Simulation summary

Cs4BaSr3Bi4 [I-42m] was studied in r²SCAN, where its harmonic mean of the directional hole effective masses equals 1.093 m₀, its highest Gamma-point phonon wavenumber of the calculated cell equals 133.4 cm⁻¹ and its ΔH_mix relative to CsSrBi (P4/nmm) and CsBaBi (P4/nmm) equals 3.698 meV atom⁻¹.
Within r2SCAN+D3(BJ), Al2 Bi1 Li1 O6 [R3, rhombohedral] (remark: doubtful) is found to have a harmonic mean of the directional hole effective masses of 1.856 m₀.
Within HSE06, Ba3 S8 Si2 Sr1 [C2, monoclinic] (remark: doubtful) is found to have a harmonic mean of the directional hole effective masses of 1.412 m₀.
Within r²SCAN, Hg2 Pb1 Se1 Te3 Zn1 [Pmm2, orthorhombic] (remark: doubtful: the gap is so narrow that the bands may be inverted) is found to have a harmonic mean of the directional hole effective masses of 0.543 m₀.